First-principles data

formula  space group  functional  theoretical bandgap [eV]
Ba4SrSn5O15  R-3m, no. 166  HSE06  2.62
C6H4O2NI  P21  HSE06  3.13
Cs2Li2HfPo4  C222, no. 21  r2SCAN+rVV10  1.82
Sc2Co21B6  Fm-3m, no. 225  r2SCAN  0.00
Heusler LiNi2Sn  -  r2SCAN  0.00
CsMnBr2Cl  P4/mmm, no. 123  HSE06  4.42
Li3FeO4  P2/c  HSE06  2.66
half-Heusler YNiSb  -  HSE06  0.44
C16H6O10V2  I4122  HSE06  2.11
VF3  C2/c  HSE06  3.20
AgInTeS  Cc, no. 9  HSE06  1.15
NiRh2Pt6  C2/m, no. 12  r2SCAN  0.00
K3Fe2Se4  Pnma, no. 62  HSE06  2.42
NiSnTeO6  P-31c, no. 163  HSE06  2.32
Ca3Au2Sb  P-3m1  r2SCAN  0.00
NpBrCl4  P-1, no. 2  HSE06  1.79
Ce3ZrO7  Cmcm, no. 63  HSE06  0.42
CsAgC2  P42/mmc  HSE06  3.46
Zr5TaZn4  P4/mmm, no. 123  r2SCAN  0.00
RbK2Na2As4  C2/m, no. 12  r2SCAN+rVV10  0.00
Y6Mg5Ge  Cmmm, no. 65  r2SCAN  0.00
Nb2VRh  Ama2  r2SCAN  0.00
RbZn2NpBr8  R-3, no. 148  r2SCAN+rVV10  1.93
SrGaF5  I4/m, no. 87  HSE06  8.30